DFT results

compound & space group & system & method & theoretical bandgap energy [eV] \\
\hline
MgCd2Zn4O7 & Cm & +1% biaxial strain parallel to (001) & AM05 & 0.47 \\
Mg2Si2PSb3 & C2 & - & HSEsol & 1.27 \\